DFT results

## SrSc₄O₆ (Cmcm, No. 63)
r2SCANh results
formation energy from the elements: -3.4 eV atom⁻¹

## Y₄ON₃ (Pm3̄m, No. 221)
r2SCAN results
cell volume per atom: 14 Å3/atom

## Mg₂Ti₃O₈ (P6₃mc, No. 186)
r2SCANh results
cell volume per atom: 11 Å3/atom

## Bi₃Ni₂MnO₃(PO₄)₃ (P1̄, No. 2)
r2SCAN+U results
cell volume per atom: 13 Å3/atom

## BeGaNS (R3m, No. 160)
HSE06 results
HSE06 conduction-band complexity factor: 1.1
minimum eigenvalue of the electron effective mass tensor at the HSE06 level: 0.27 m₀
me* (HSE06, heaviest direction): 1.84 m₀
minimum same-k energy spacing from the lowest conduction band to the next near the conduction band minimum in HSE06: 1.29 eV
assured n-type complexity factor calculated with the HSE06 hybrid functional: 1.1
assured electron DOS mass mde calculated with the HSE06 hybrid functional: 0.40 m₀

## Ra₂AuP (Fm3̄m, No. 225), temperature: 300
r2SCAN+rVV10 results
c-axis lattice thermal conductivity at 300 K from the Boltzmann transport equation with r2SCAN: 1.40 W/(m·K)

## Hf₂Zr₂Os₂PdPtSb₄ (R3m, No. 160), (112̄0) surface plane
r2SCAN results
work function: 4.1 eV

## Ti₄N₃ (C2/m, No. 12), (101) surface plane
r2SCAN results
specific surface energy: 1.8 J m⁻²

## PbSn₂GeTe₄ (Cm, No. 8)
r2SCAN+rVV10 results
cell volume per atom: 31 Å3/atom

## In2SeS (R3m), (0001) surface
r2SCAN results
specific surface energy: 0.0 J m⁻²

## CsGaSb₄ (Pnma, No. 62), wavelength: 670, thickness: 2000, diameter: 20, bias: 3, gap: HSE06, bands: semilocal
HSE06, with r2SCAN's spin-orbit correction results
calculated photodiode band gap: 0.78 eV

## ZnAl₂SnAs₄ (I4̄, No. 82), carriers: electrons
PBEsol, with the gap widened to HSE06's results
ε∞ (scissor-corrected to the HSE06 gap): 10.1
static permittivity εs (HSE06-corrected band gap): 12.1